Computed values

rev-vdW-DF2//r²SCAN+rVV10 run on (101) surface of α-cristobalite SiO2 with 4.9 Q³ silanols per nm², reaction O-H* + SiMe(OMe)3 + MeNH2 → O-SiMe(OMe)2* + MeOH + MeNH2 (first ligand exchange), computational cell spanning 1.63 nm^2 (remark: r2SCAN+rVV10 missed its lab check on barriers) finished: activation barrier (largest rise from a minimum to a saddle) = 0.64 eV, transition-state energy (relative to the separated reactants) = -1.15 eV, reverse barrier (largest rise from a minimum to a saddle) = 0.44 eV, overall barrier (largest rise from any state to a later one, desorption included) = 1.24 eV
r²SCAN on r²SCAN+rVV10 geometries run on amorphous HfO2 with a surface fluorine density of 6.7 nm⁻², surface Hf atom (bonded to 5 F and 2 O; 1.7 Å below the adsorbate-free surface's top heavy atom) beside reacted XeF2 (split into Xe (with no bond to the surface) and 2 × F (on Hf)), surface coverage 0.84 nm⁻² (remark: one small patch, and a learned potential made the glass; the surface is metastable, as it has a lower form; other products may be lower) finished: Bader charge of Hf (ground state) = 2.77 e, Bader charge of Hf (with the core hole, counting its charge) = 2.98 e
RPBE//r²SCAN+rVV10 run on originally bare (1-102) face of alpha-Al2O3 with 6.6 oxygen atoms removed per square nanometer and 2 Br put in place of each, reaction O(surface) + Br2(g) → 2 Br(surface) + 1/2 O2(g), in-plane supercell area: 1.22 nm2 (remark: not checked against measurements; a rebuilt layer, which a real surface needn't reach) finished: mean reaction energy (from zero up to this coverage) = 1.10 eV
TASK on r²SCAN geometries run on anatase TiO2:Sb (I41/amd) with Sb_Ti on 1.56% of Ti sites, 4.6×10²⁰ cm⁻³, neutral dopants in a periodic supercell, undoped r2SCAN lattice parameters, without SOC (remark: not checked against measurements) finished: dopant scattering potential for electrons (rms matrix element times cell volume, between states 0.66 Å⁻¹ apart and 0.12 eV from the band edge) = 35 eV Å³
PBEsol on r²SCAN geometries run on Si(100)-(2×1), with one H on each dimer atom, after adding 2.5 HCl per nm², one impact of a neutral 25 eV Ar atom, incident along the normal, on a line that passes 0.89 Å from H 0.8 Å below the top and 0.40 Å from Si 2.1 Å below the top, slab at 0 K, at the moment of the greatest force on the projectile (remark: not checked against measurements; one trajectory, not a mean) finished: potential energy (relative to the slab at rest and the projectile far away) = 10.96 eV
r2SCAN run on tetragonal BaTiO3 in P4mm, Au on Ba's site (remark: the perfect host is probably unstable at 0 K) finished: distance from the Au atom to its nearest neighbour, O (charge +1) = 2.00 Å, displacement of the Au atom from the lattice site (charge +1) = 1.42 Å, distance from the Au atom to its nearest neighbour, O (charge -1) = 2.59 Å, displacement of the Au atom from the lattice site (charge -1) = 0.28 Å
HSE06 run on m-zirconium dioxide, Ir dopant on a Zr site, +1 charge state, S = 1, near-C1 symmetry (remark: the ground state is unsure) finished: net spin on all the Ir atoms = 1.26 electrons, net spin on all the O atoms = 0.71 electrons, net spin on all the Zr atoms = 0.02 electrons